DFT results

N_i close to the Si(001)–Si4O5N2 boundary (1.5 Å on the Si side of interface 2, coordinated by 3 Si at charge +1 and by 2 Si at charge -1) was studied in HSE (remark: one site in one model; includes a wider rearrangement of the stack; its rebonding leaves an atom further out short of a bond; the defect moves or rebonds away from this site; this method missed its lab check), where its transition level above valence band of Si (+1/0) equals 0.64 eV, its transition level below conduction band of Si (+1/0) equals 0.48 eV, its transition level above valence band of amorphous Si4O5N2 (+1/0) equals 2.85 eV and its transition level below conduction band of amorphous Si4O5N2 (+1/0) equals 3.15 eV.
H_i close to the Si(001)–Al2O3 boundary (0.8 Å into amorphous Al2O3 from interface 2 (lower Si(001)/Al2O3 interface), bonded to 1 O at charge +1 and to 1 Si at charge -1) was studied in HISS (remark: one site in one model; its depth differs with its charge; the same calculation in HSE06 missed its lab check), where its transition level above valence band of Si (+1/-1) equals 0.39 eV.
Within HISS, oxygen vacancy near the interface of silicon (111) with SiO2 (d = 2.5 Å from interface 2 into a-SiO2, local coordination 2 × Si) (remark: one site in one model; a metastable level in HSE06; the carrier is trapped on other atoms nearby; its rebonding leaves an atom further out short of a bond; the defect moves or rebonds away from this site; the same calculation in HSE06 missed its lab check) is found to have a transition level above valence band of Si (+2/+1) of 0.60 eV.
an O vacancy with added 2 H near the interface of HfO2/SiO2 on Si(001) (model 2) (d = 0.0 Å into Si, interface 1: upper Si(001)/SiO2) was studied in r²SCAN (remark: one site in one model; one charge is only metastable; the same calculation in HSE06 missed its lab check), where its transition level above valence band of Si (+2/0) equals -0.57 eV and its transition level above valence band of Si (+1/0) equals -1.36 eV.
nitrogen vacancy near the interface of silicon (001) with Si3N4 (2.1 angstroms inside the Si3N4 (amorphous) from interface 1) was studied in TASK (remark: one site in one model; a lower state of another sort isn't counted; the same calculation in HSE06 missed its lab check), where its transition level above valence band of Si (+1/0) equals 0.41 eV.
Within r²SCAN, H_i close to the Si(001)–Si2N2O boundary (0.5 Å on the Si side of interface 1, coordinated by 1 Si at charge +1 and by 1 Si at charge -1) (remark: one site in one model; a metastable level in HSE06; not converged with the cell's size; the same calculation in HSE06 missed its lab check) is found to have a transition level above valence band of Si (0/-1) of 0.27 eV.
an O vacancy near the interface of Hf0.5Zr0.5O2 on SiO2 on Si(001) (4.6 Å into the amorphous Hf0.5Zr0.5O2 from interface 2, the first interface of SiO2 with Hf0.5Zr0.5O2, at a site bonded to 2 Hf + 1 Zr) was studied in r²SCAN (remark: one site in one model; one charge is only metastable; the glass itself may hold the carrier; not converged with the cell's size; a lower structure may be missing; the same calculation in HSE06 missed its lab check), where its transition level above valence band of Si (+2/+1) equals 0.96 eV.
an O vacancy near the interface of ZrO2 on SiO2 on Si(001) (4.7 Å into the amorphous ZrO2 from interface 3, the second SiO2/ZrO2 interface, bonded to 3 zirconium atoms) was studied in HSE (remark: one site in one model; one charge is only metastable; the glass itself may hold the carrier; the defect moves or rebonds away from this site; not converged with the cell's size; a lower structure may be missing; this method missed its lab check), where its transition level above valence band of Si (+2/-1) equals 1.37 eV, its transition level below conduction band of Si (+2/-1) equals -0.25 eV, its transition level above valence band of amorphous ZrO2 (+2/-1) equals 4.59 eV, its transition level below conduction band of amorphous ZrO2 (+2/-1) equals 0.47 eV, its transition level above valence band of amorphous SiO2 (+2/-1) equals 5.22 eV and its transition level below conduction band of amorphous SiO2 (+2/-1) equals 2.25 eV.
a Si vacancy near the interface of HfO2 on Si(001) (1.7 Å into the Si from interface 1, the upper (001) face of Si against HfO2, at a site bonded to 4 Si) was studied in HISS (remark: one site in one model; one charge is only metastable; the defect moves or rebonds away from this site; includes a wider rearrangement of the stack; the carrier is trapped on other atoms nearby; not converged with the cell's size; the same calculation in HSE06 missed its lab check), where its transition level above valence band of Si (0/-2) equals 1.81 eV.